Simulation summary

Sr3Sb2O4Te2 (R-3m) / HSE06+D3(BJ) (remark: doubtful: it includes the strain energy of another functional's geometry) / formation energy from the elements: -1.7 eV per atom
cubic Mn1 Mo1 Ru1 Zn1 (F-43m) / TM (remark: doubtful: it includes the strain energy of another functional's geometry) / formation energy from the elements: 0.0 eV per atom